Compound & Symmetry & Theory & Bulk modulus B [GPa] \\
\hline
tetragonal CuCrSbO$_{6}$ & P4$_{2}$nm & r²SCAN+U & 216 \\